* Ir3Rh3Pt2Al8 (space group Fmm2), Fmm2 order with 43% unlike pairs: HSE06 hybrid DFT density of states within about 0.4 eV of the Fermi level 0.203 states/eV per atom
* AuPt9Sn2 (space group P4/mmm, #123), biaxially strained by +3% in the (001) plane: HSEsol density of states within about 0.4 eV of the Fermi level 0.626 states/eV per atom, mean in-plane stress, positive in tension 3.824 GPa
* Co3Si (space group Pm-3m, #221), ferromagnetic: HSE12s density of states within about 0.4 eV of the Fermi level 0.188 states/eV per atom, spin polarisation near the Fermi level 30.88 %, largest spin moment on one atom 1.725 μB
* Co3Fe (space group P4/mmm, #123), cell parameters taken from FeRu3: DFT (PBEsol) density of states within about 0.4 eV of the Fermi level 1.745 states/eV per atom, spin polarisation near the Fermi level -33.78 %, largest spin moment on one atom 2.767 μB, magnetocrystalline anisotropy per volume (positive for an easy axis) -1.021 MJ/m³, orbital moment of the most magnetic element 0.088 μB
* In2LaO4 (space group Cmcm, #63): vdW-DF-cx density of states within about 0.4 eV of the Fermi level 0.233 states/eV per atom
* Al8Fe4Hf (space group I4/mmm, #139), P = 5 GPa: DFT (PBEsol) density of states within about 0.4 eV of the Fermi level 0.526 states/eV per atom, spin polarisation near the Fermi level -12.82 %, shear modulus (Hill average) 108.2 GPa, Young's modulus (Hill average) 267.2 GPa, elastic constant C11 350.4 GPa, elastic constant C12 78.53 GPa
* HfPd8Pt4Zr3 (space group I4/mmm, #139): HSE06 hybrid DFT density of states within about 0.4 eV of the Fermi level 0.326 states/eV per atom
* Au12Mn3Sc (space group P4/mmm, #123): DFT (PBEsol) (remark: not the ground state) density of states within about 0.4 eV of the Fermi level 0.654 states/eV per atom, spin polarisation near the Fermi level -44.23 %, largest spin moment on one atom 4.079 μB
* BaRhSi (space group P213), -2% biaxial strain in the (110) plane: r2SCAN meta-GGA density of states within about 0.4 eV of the Fermi level 0.645 states/eV per atom, energy relative to the unstrained cell 5.103 meV/atom, mean in-plane stress, positive in tension -1.599 GPa
* NbZn6Zr (space group Cmmm, #65), Cmmm site ordering: DFT (PBEsol) density of states within about 0.4 eV of the Fermi level 0.497 states/eV per atom, energy relative to the P4/mmm order -1.122 meV/atom
* Au2CrPt9 (space group P4/mmm, #123), cell parameters taken from CrPt9Cu2: HISS density of states within about 0.4 eV of the Fermi level 0.480 states/eV per atom, spin polarisation near the Fermi level -0.06 %, largest spin moment on one atom 3.105 μB
* NbSn4 (space group I-42m, #121): DFT-LDA density of states within about 0.4 eV of the Fermi level 0.513 states/eV per atom
* IrSnTe4 (space group C2/m, #12): r2SCAN meta-GGA density of states within about 0.4 eV of the Fermi level 0.432 states/eV per atom
* La8P4SSe2 (space group C2/m, #12): rev-vdW-DF2 density of states within about 0.4 eV of the Fermi level 0.527 states/eV per atom
* Ag2InS2Se (space group Cc, #9), biaxially strained by +3% in the (001) plane: r2SCAN meta-GGA (remark: doubtful: the average over energy may be far from the value at the Fermi level itself, and can even change the other way) density of states within about 0.4 eV of the Fermi level 0.487 states/eV per atom
* Hf2IrO8Ti (space group C2/m, #12), biaxially strained by -3% in the (001) plane: r2SCAN meta-GGA density of states within about 0.4 eV of the Fermi level 0.231 states/eV per atom, spin polarisation near the Fermi level -70.60 %, largest spin moment on one atom 0.642 μB, energy relative to the unstrained cell 19.71 meV/atom, mean in-plane stress, positive in tension -8.735 GPa